Calculated properties

Sc8VSi7O28 [Cm, no. 8] was studied in r2SCAN0, where its volume equals 11.5 Å³/atom.